Calculated properties

Crystal & Symmetry & System & Method & Result \\
\hline
W$_{2}$V$_{2}$S$_{5}$Se$_{3}$ & P3m1, #156 & Al replacing W (site 2 of 2), 1 of 6 replaced & rVV10 & DOS near E$_{F}$ (about ±0.4 eV) 0.402 states/eV per atom; DOS spin polarization near E$_{F}$ -22.99 %; total spin magnetic moment of the cell 5.242 μ_B; maximum site-projected spin moment 0.841 μ_B \\
Mg$_{2}$CdZnS$_{4}$ & P3m1, #156 & neutral vacant Zn site (site 2 of 2), 48-atom host supercell & DFT-r2SCAN & total spin magnetic moment of the cell 1.945 μ_B; maximum site-projected spin moment 0.284 μ_B \\
Pd8Sn & I4/mmm & - & DFT-PBEsol & E$_{form}$ -0.26 eV atom⁻¹ \\
RbCaH$_{2}$F & P4/mmm, #123 & Sb replacing Ca, 1 of 6 replaced & DFT-r2SCAN & energy of substitution 4.88 eV \\
CaTa$_{2}$NbO$_{8}$ & Cm, #8 & - & DFT-PBEsol & E$_{form}$ -2.83 eV atom⁻¹ \\
Ta$_{3}$W$_{2}$Mo$_{2}$(010) surface & P$\bar{1}$, #2 & 11.9 Å thick film & DFT-HSE06 & DOS near E$_{F}$ (about ±0.2 eV) 0.564 states/eV per atom \\
CsCrTe2 & R-3m & (11-20) surface, 4.1 Å film & DFT-r2SCAN & γ$_{surf}$ 0.21 J m-2 \\
Y$_{6}$Ir$_{3}$Co$_{2}$NiZn$_{3}$ & Imm2, #44 & - & DFT-r2SCAN & mass per unit volume 8.575 g/cm³; mean nearest-neighbour distance 2.624 Å; lattice parameter a 8.259 Å; lattice constant b 12.44 Å; length of lattice vector c 5.588 Å; average distance from Co to its 10 nearest neighbors 2.824 Å \\